Computed values

With r2SCAN+rVV10 shifted to the HSE06 gap, we obtain for ordered K0.5Na0.5TlCl2 (P2/m, monoclinic) a refractive index extrapolated to infinite wavelength of 1.85, a clamped-ion dielectric permittivity ε(∞) of 3.41, a real part of the complex refractive index at 589 nm of 1.89, a birefringence in the long-wavelength limit of 0.029, a 589 nm birefringence of 0.032 and a V-number of 25.
With r2SCAN+rVV10 shifted to the HSE06 gap, we obtain for InLaS2 (R3m, rhombohedral) a refractive index extrapolated to infinite wavelength of 2.72, a clamped-ion dielectric permittivity ε(∞) of 7.41, a real part of the complex refractive index at 589 nm of 3.09, a birefringence in the long-wavelength limit of 0.114, a 589 nm birefringence of 0.240 and a photon energy at which the direct absorption coefficient reaches 1 μm⁻¹ of 2.60 eV.
With r2SCAN shifted to the HSE06 gap, we obtain for CrMg2SrN4 (Pmn21, orthorhombic) a refractive index extrapolated to infinite wavelength of 2.41, a clamped-ion dielectric permittivity ε(∞) of 5.81, a real part of the complex refractive index at 589 nm of 2.61, a birefringence in the long-wavelength limit of 0.021, a 589 nm birefringence of 0.024 and a V-number of 7.6.
Calculations on CsFe2F6 (Pnma) with r2SCAN+U shifted to the HSE06 gap yield a refractive index extrapolated to infinite wavelength of 1.59, a clamped-ion dielectric permittivity ε(∞) of 2.53, a real part of the complex refractive index at 589 nm of 1.59, a birefringence in the long-wavelength limit of 0.040, a 589 nm birefringence of 0.039 and a photon energy at which the direct absorption coefficient reaches 1 μm⁻¹ of 1.43 eV.
With r2SCAN+rVV10 shifted to the HSE06 gap, we obtain for Ho3PrRb4Se8 (R-3m, rhombohedral) a refractive index extrapolated to infinite wavelength of 2.27, a clamped-ion dielectric permittivity ε(∞) of 5.17, a real part of the complex refractive index at 589 nm of 2.42, a birefringence in the long-wavelength limit of 0.112, a 589 nm birefringence of 0.158 and a photon energy at which the direct absorption coefficient reaches 1 μm⁻¹ of 3.30 eV.
With r2SCAN+rVV10 shifted to the HSE06 gap, we obtain for AcNaFr2I6 (Fm-3m, cubic) a refractive index extrapolated to infinite wavelength of 1.86, a clamped-ion dielectric permittivity ε(∞) of 3.47, a real part of the complex refractive index at 589 nm of 1.92, a V-number of 22, a photon energy at which the direct absorption coefficient reaches 1 μm⁻¹ of 4.77 eV and a calculated E_onset − Eg of 0.26 eV.
With r2SCAN+rVV10 shifted to the HSE06 gap, we obtain for RbLaMgTe3 (Cmcm) a refractive index extrapolated to infinite wavelength of 2.40, a clamped-ion dielectric permittivity ε(∞) of 5.77, a real part of the complex refractive index at 589 nm of 2.64, a birefringence in the long-wavelength limit of 0.122, a 589 nm birefringence of 0.199 and a photon energy at which the direct absorption coefficient reaches 1 μm⁻¹ of 2.66 eV.
Calculations on LiEu2CN2Br3 (Fd-3m, cubic) with r2SCAN shifted to the HSE06 gap yield a refractive index extrapolated to infinite wavelength of 1.92, a clamped-ion dielectric permittivity ε(∞) of 3.68, a real part of the complex refractive index at 589 nm of 1.98, a V-number of 18, a photon energy at which the direct absorption coefficient reaches 1 μm⁻¹ of 3.15 eV and a calculated E_onset − Eg of 0.05 eV.
Calculations on Ag2RhV2S6 (P-1) with r2SCAN shifted to the HSE06 gap yield a refractive index extrapolated to infinite wavelength of 2.99, a clamped-ion dielectric permittivity ε(∞) of 8.91, a real part of the complex refractive index at 589 nm of 3.61, a birefringence in the long-wavelength limit of 0.281, a 589 nm birefringence of 0.868 and a photon energy at which the direct absorption coefficient reaches 1 μm⁻¹ of 1.74 eV.
Calculations on SnBS3 (P21/c) with r2SCAN+rVV10 shifted to the HSE06 gap yield a refractive index extrapolated to infinite wavelength of 2.72, a clamped-ion dielectric permittivity ε(∞) of 7.40, a real part of the complex refractive index at 589 nm of 2.99, a birefringence in the long-wavelength limit of 0.286, a 589 nm birefringence of 0.416 and a photon energy at which the direct absorption coefficient reaches 1 μm⁻¹ of 2.61 eV.
With r2SCAN+rVV10 shifted to the HSE06 gap, we obtain for TiCeRbS4 (P21/m, monoclinic) a refractive index extrapolated to infinite wavelength of 2.11, a clamped-ion dielectric permittivity ε(∞) of 4.45, a real part of the complex refractive index at 589 nm of 2.18, a birefringence in the long-wavelength limit of 0.127, a 589 nm birefringence of 0.157 and a V-number of 19.
With r2SCAN+rVV10 shifted to the HSE06 gap, we obtain for C9H9ClO (Fdd2, orthorhombic) a refractive index extrapolated to infinite wavelength of 1.75, a clamped-ion dielectric permittivity ε(∞) of 3.06, a real part of the complex refractive index at 589 nm of 1.80, a birefringence in the long-wavelength limit of 0.305, a 589 nm birefringence of 0.352 and a V-number of 22.
Calculations on UCeBr2Cl4 (Pm, monoclinic) with r2SCAN+U shifted to the HSE06 gap yield a refractive index extrapolated to infinite wavelength of 1.91, a clamped-ion dielectric permittivity ε(∞) of 3.63, a real part of the complex refractive index at 589 nm of 1.95, a birefringence in the long-wavelength limit of 0.061, a 589 nm birefringence of 0.068 and a photon energy at which the direct absorption coefficient reaches 1 μm⁻¹ of 2.67 eV.
Calculations on TlK2Br3 (Immm, orthorhombic) with r2SCAN+rVV10 shifted to the HSE06 gap yield a refractive index extrapolated to infinite wavelength of 1.82, a clamped-ion dielectric permittivity ε(∞) of 3.30, a real part of the complex refractive index at 589 nm of 1.87, a birefringence in the long-wavelength limit of 0.042, a 589 nm birefringence of 0.059 and a V-number of 21.
Calculations on InSbO4 (I41md, tetragonal) with r2SCAN shifted to the HSE06 gap yield a refractive index extrapolated to infinite wavelength of 1.97, a clamped-ion dielectric permittivity ε(∞) of 3.89, a real part of the complex refractive index at 589 nm of 2.03, a birefringence in the long-wavelength limit of 0.077, a 589 nm birefringence of 0.062 and a photon energy at which the direct absorption coefficient reaches 1 μm⁻¹ of 2.75 eV.
Calculations on Sr3Ge2As4 (P21/c, monoclinic) with r2SCAN+rVV10 shifted to the HSE06 gap yield a refractive index extrapolated to infinite wavelength of 3.13, a clamped-ion dielectric permittivity ε(∞) of 9.82, a real part of the complex refractive index at 589 nm of 3.96, a birefringence in the long-wavelength limit of 0.172, a 589 nm birefringence of 0.539 and a photon energy at which the direct absorption coefficient reaches 1 μm⁻¹ of 1.63 eV.
Calculations on TlNaI2 (R-3m, rhombohedral) with r2SCAN shifted to the HSE06 gap with spin–orbit coupling yield a refractive index extrapolated to infinite wavelength of 2.17, a clamped-ion dielectric permittivity ε(∞) of 4.69, a real part of the complex refractive index at 589 nm of 2.30, a birefringence in the long-wavelength limit of 0.078, a 589 nm birefringence of 0.100 and a V-number of 11.
With r2SCAN shifted to the HSE06 gap, we obtain for YCu3Se3 (R-3) a refractive index extrapolated to infinite wavelength of 2.97, a clamped-ion dielectric permittivity ε(∞) of 8.83, a real part of the complex refractive index at 589 nm of 3.49, a birefringence in the long-wavelength limit of 0.140, a 589 nm birefringence of 0.307 and a photon energy at which the direct absorption coefficient reaches 1 μm⁻¹ of 2.24 eV.
Calculations on LiRbTeO4 (I-4, tetragonal) with r2SCAN shifted to the HSE06 gap yield a refractive index extrapolated to infinite wavelength of 1.62, a clamped-ion dielectric permittivity ε(∞) of 2.63, a real part of the complex refractive index at 589 nm of 1.65, a birefringence in the long-wavelength limit of 0.003, a 589 nm birefringence of 0.004 and a V-number of 36.
Calculations on HfNaKS3 (C2/m, monoclinic) with r2SCAN shifted to the HSE06 gap yield a refractive index extrapolated to infinite wavelength of 2.27, a clamped-ion dielectric permittivity ε(∞) of 5.14, a real part of the complex refractive index at 589 nm of 2.41, a birefringence in the long-wavelength limit of 0.101, a 589 nm birefringence of 0.142 and a V-number of 12.
With r2SCAN+rVV10 shifted to the HSE06 gap, we obtain for NpMgTlBr6 (P-31c, trigonal) a refractive index extrapolated to infinite wavelength of 1.82, a clamped-ion dielectric permittivity ε(∞) of 3.32, a real part of the complex refractive index at 589 nm of 1.86, a birefringence in the long-wavelength limit of 0.034, a 589 nm birefringence of 0.038 and a V-number of 33.
Calculations on Al2EuS4 (Cccm, orthorhombic) with r2SCAN shifted to the HSE06 gap yield a refractive index extrapolated to infinite wavelength of 2.05, a clamped-ion dielectric permittivity ε(∞) of 4.19, a real part of the complex refractive index at 589 nm of 2.10, a birefringence in the long-wavelength limit of 0.033, a 589 nm birefringence of 0.034 and a V-number of 27.
Calculations on elpasolite Cs2KAlF6 (Fm-3m) with r2SCAN shifted to the HSE06 gap yield a refractive index extrapolated to infinite wavelength of 1.48, a clamped-ion dielectric permittivity ε(∞) of 2.19, a real part of the complex refractive index at 589 nm of 1.49, a V-number of 100, a photon energy at which the direct absorption coefficient reaches 1 μm⁻¹ of 9.52 eV and a calculated E_onset − Eg of 0.31 eV.
Calculations on Zn4RbSbO7 (P63mc, hexagonal) with r2SCAN shifted to the HSE06 gap yield a refractive index extrapolated to infinite wavelength of 1.92, a clamped-ion dielectric permittivity ε(∞) of 3.68, a real part of the complex refractive index at 589 nm of 1.98, a birefringence in the long-wavelength limit of 0.009, a 589 nm birefringence of 0.012 and a V-number of 14.